ScFe₄P₂ in P4₂/mnm, (001) facet, 3.5-Å-thick slab
functional: DFT (PBEsol)
magnetic moment per atom: 1.45 Bohr magnetons per atom

SrCuCo₂F₈ in Cmmm, (100) facet, 10.2-Å-thick slab
functional: HSE06 hybrid DFT
magnetic moment per atom: 0.58 Bohr magnetons per atom